Compound	System	Method	Remark	Shortest tantalum–nitrogen distance [Å]	Average change in bond vectors far from the dopants [Å]
substrate-free HfO$_{2}$ film 6 cation layers thick, cut parallel to the ($\bar{1}$11) plane of the monoclinic P21/c crystal	bare, doped with 1 Ta for Hf and 1 N for O per 44 Å² cell, dopants in the middle layers	r²SCAN+rVV10	not checked against measurements	1.98	0.01